Within LAK on r²SCAN geometries, an In atom (bonded to 5 O; 3.86 Å from the defect) at an O vacancy (charge 0; the missing O was bonded to 1 In, 1 Ga and 1 Zn; nearest metals Zn at 1.6 Å, Ga at 1.9 Å, In at 1.9 Å, Ga at 2.6 Å and Ga at 3.0 Å) in amorphous InGaZnO4 (remark: such values missed their lab check, which had only other elements; a learned potential made the glass) is found to have a C_Q(¹¹⁵In) of 348 MHz.